Simulation summary

Within DFT (r2SCAN), dissolved Li in Mo3Si in Pm-3n (rich limits set by the pure elements or spontaneous vacancies, ignoring other compounds) (remark: not checked against measurements) is found to have a Q$_{int}$ (equilibrium, Mo-rich, from the most stable site) of 4.89 eV and a Q$_{int}$ (equilibrium, Si-rich, from the most stable site) of 4.91 eV. HCOOH on acac-precovered Ir(211) (1.6 acac/nm²) (1.82 nm² cell, acac: acetylacetonate) was studied in RPBE//rev-vdW-DF2 (remark: the same calculation in rev-vdW-DF2 missed its lab check on clean surfaces; the layer rearranges into a lower form than its reference; the search may have missed a lower arrangement of the layer; the clean surface's cell may differ in width), where its ΔΔE_ads vs. clean surface (positive = weaker binding) equals 0.20 eV. Within r2SCAN molecular dynamics, the recoil ejection of Si from the surface of NH$_2$/NH-terminated a-Si$_3$N$_4$, reconstructed, then dosed with HF at 3.4 nm⁻² (kick along the outward normal to the Si atom and not to its ligands, which has 3 Si-N and 1 Si-F bonds to the surface or its ligands and lies 2.02 Å below the highest atom, 1.16 nm² cell at 0 K) (remark: not checked against measurements; a learned potential made the glass) is found to have an estimated outward kinetic energy of the ejected SiF after a recoil of 19 eV of 0.96 eV. Within DD-PBE0 on HSE06 geometries, the complex formed by a N-for-O substitution and a Si-for-Al substitution (NO–SiAl) in α-Al$_2$O$_3$ in R$\bar{3}$c, No. 167 (charge -1, spin 1/2, about C1 symmetry, nucleus: Si with 1 N at 1.68 Å and 2 O at 1.76 to 1.77 Å, part of the defect and with the most spin) (remark: this charge is never the stable one; the isotropic part lacks core polarization) is found to have an isotropic HFCC of ²⁹Si of -2098 MHz and an anisotropic ²⁹Si hyperfine constant b (A∥ = a + 2b) of -59.9 MHz. A vacancy of W in 2H-WSe2 in P63/mmc (net spin 2 μB at charge 0 and 3 μB at charge -1, in a metastable form at charge 0) was studied in HISS (remark: the spin is unsure; such values missed their lab check), where its vertical emission energy for radiative capture of an electron by the defect in charge state 0 equals 1.08 eV, its vertical photoionization energy for electron emission from charge state -1 equals 1.25 eV, its E$_{em}$ for hole capture at q = -1 (vertical, if radiative) equals 0.29 eV and its E$_{opt}$ (vertical), hole photoionization to the valence band from charge 0 equals 0.46 eV. Within HSE06-D3(BJ)//r2SCAN+rVV10, the reaction Li(tfac)* → Li vacancy + Li(tfac)(g) (tfac = trifluoroacetylacetonate) at a top Li atom (originally bonded to 5 F) on LiF(100) (1.18 nm² surface cell) (remark: not checked against measurements) is found to have a desorption energy of the etching product of 2.65 eV. Within DFT (r2SCAN), a Ga atom (bonded to 5 O; 3.90 Å from the defect) at an O vacancy holding two H (charge 0; as two H on metals; the missing O was bonded to 3 Ga; nearest metals Ga at 1.9 Å, Ga at 2.0 Å, Ga at 2.1 Å, Ga at 3.7 Å and Ga at 3.9 Å) in amorphous In-Ga oxide (In:Ga = 1:5) (remark: not checked against measurements; a learned potential made the glass; with the core hole its sign may differ) is found to have an initial-state contribution to the Ga 1s binding energy shift from the average over Ga atoms in the defect-free film of -0.25 eV and an initial-state Ga 1s core-level shift (CLS) from the same atom's binding energy in the pristine structure of 0.12 eV. gaseous Hf(NHtBu)(OMe)3 (name: (tert-butylamido)trimethoxohafnium) was studied in ωB97X-D3(BJ), where its largest ∠O–Hf–O equals 111 °. Within hybrid DFT (HSE06), the complex formed by a Si-for-Ga substitution and a P vacancy (SiGa–VP) in 3C-GaP (charge -1, spin 1/2, about C1 symmetry, nucleus: P with 4 Ga at 2.35 to 2.40 Å, 2.4 Å from the atom with the most spin, mean of 2 alike) (remark: a lower, rearranged state exists; the isotropic part lacks core polarization) is found to have a weakest principal phosphorus-31 hyperfine coupling of 86.9 MHz, a median-magnitude eigenvalue of A(³¹P) of 89.1 MHz and a strongest principal phosphorus-31 hyperfine coupling of 124 MHz. Within r2SCAN+rVV10//rev-vdW-DF2, the reaction SiIN(CH3)2* → SiN(CH3)2* + I* on Mo/Si-terminated tetragonal MoSi2(110) (remark: not checked against measurements; an adsorbate has partly split) is found to have a surface reaction energy ΔE, each adsorbate in its own cell of -0.16 eV. Within hybrid DFT (HSE06), the complex formed by an In-for-Hf substitution and a Cu interstitial defect (In$_\text{Hf}$–Cu$_\text{i}$) in monoclinic HfO$_2$ (charge -1, spin 1/2, about C1 symmetry, nucleus: O with 4 Hf at 2.12 to 2.30 Å, 2.89 Å from the atom with the most spin) (remark: this charge is never the stable one) is found to have a ¹⁷O HFC principal value A$_{ii}$ (lowest in magnitude) of -7.74 MHz, an intermediate-magnitude principal value of the ¹⁷O hyperfine tensor of -7.92 MHz, an oxygen-17 hyperfine interaction tensor eigenvalue farthest from zero of -30.3 MHz and a core spin-polarisation contribution to A$_{iso}$(¹⁷O) of 5.56 MHz. Within harmonic transition-state theory on RPBE//rev-vdW-DF2, HCN* ⟶ CH* + N* on a 2.0 nm⁻² N-precovered, Si-terminated NbSi$_2$(10$\bar{1}$2) surface (surface cell area 1.53 nm²) (remark: the surface itself rearranges; the search may have missed a lower arrangement of the layer) is found to have a log10 k$_{fwd}$ (s⁻¹) at 200 °C of 3.2, a log10 k$_{fwd}$ (s⁻¹) at 300 °C of 4.9, a log10 k$_{fwd}$ (s⁻¹) at 400 °C of 6.2 and a log10 of the backward rate constant in site⁻¹ s⁻¹ at 300 °C and unit coverages of -1.9.